DFT results

HSE gives Nb$_{5}$V$_{7}$O$_{30}$ (Pm) a calculated minimum vertical gap between the valence and conduction bands of 3.22 eV.
HSE predicts that KGdO$_{2}$ (R$\bar{3}$m) has a calculated minimum vertical gap between the valence and conduction bands of 5.41 eV and a calculated band gap including spin-orbit coupling of 5.34 eV.
r²SCAN+U gives K3WO5 (P4/nmm) a calculated minimum vertical gap between the valence and conduction bands of 1.94 eV.
r²SCAN+rVV10 gives Zn$_{2}$(NH$_{3}$)Se$_{2}$ (Pmn2$_{1}$) a calculated minimum vertical gap between the valence and conduction bands of 2.08 eV.
HSE predicts that SbAsS$_{3}$ (Pnma) has a calculated minimum vertical gap between the valence and conduction bands of 2.02 eV.
r²SCAN predicts that NaY$_{2}$Al$_{7}$C$_{7}$ (P$\bar{3}$m1) has a calculated minimum vertical gap between the valence and conduction bands of 1.23 eV.
HSE predicts that ordered Sr$_{0.75}$Ca$_{0.25}$O (Pm$\bar{3}$m) has a calculated minimum vertical gap between the valence and conduction bands of 4.86 eV.
HSE gives CdInAsTe (Pmc2$_{1}$) a calculated minimum vertical gap between the valence and conduction bands of 0.56 eV and a calculated band gap including spin-orbit coupling of 0.35 eV.
HSE predicts that SrLa$_{2}$O$_{4}$ (Fd$\bar{3}$m) has a calculated minimum vertical gap between the valence and conduction bands of 5.14 eV and a calculated band gap including spin-orbit coupling of 5.11 eV.
HSE gives LiMgCd$_{2}$BeInS$_{6}$ (P2/m) a calculated minimum vertical gap between the valence and conduction bands of 2.89 eV and a calculated band gap including spin-orbit coupling of 2.86 eV.
HSE predicts that SrZn2As2 (P-3m1) has a calculated minimum vertical gap between the valence and conduction bands of 1.15 eV and a calculated band gap including spin-orbit coupling of 1.04 eV.
HSE predicts that CaAlBO4 (Pnma) has a calculated minimum vertical gap between the valence and conduction bands of 7.12 eV.
HSE gives Mg$_{2}$SnSe$_{4}$ (Cmmm) a calculated minimum vertical gap between the valence and conduction bands of 1.28 eV.
HSE predicts that Ir$_{3}$S$_{8}$ (R$\bar{3}$) has a calculated minimum vertical gap between the valence and conduction bands of 0.89 eV.
HSE gives TlYCl$_{6}$ (P2$_{1}$/c) a calculated minimum vertical gap between the valence and conduction bands of 2.60 eV and a calculated band gap including spin-orbit coupling of 2.59 eV.
HSE gives ZnSc(PO4)(SO4) (I-4m2) a calculated minimum vertical gap between the valence and conduction bands of 6.44 eV.